Simulation summary

| Compound | Space group | System | Method | Remark | Result | experimental value |
|---|---|---|---|---|---|---|
| unsupported monoclinic θ-Al2O3(100) film (C2/m, 2 cation layers) | - | indexed with a = 11.8 Å, b = 2.9 Å, c = 5.6 Å, no adsorbates | HSE06 on r²SCAN+rVV10 geometries | not checked against measurements | γ_surf (mean of both faces) 0.6 J/m²; energy relative to the bulk α (corundum, R-3c) phase 360.4 meV per cation; energy of the crystal that it was cut from relative to the bulk α (corundum, R-3c) phase 44.9 meV per cation; magnitude of the vacuum-level offset between the two faces 0.01 eV | - |
| tetragonal Pd5InP (palladium indium phosphide) | P4/mmm, #123 | - | r²SCAN | - | a-axis lattice constant 3.948 Å; cell parameter along the c axis 6.963 Å | a = 3.928, c = 6.917 Å (tetragonal) |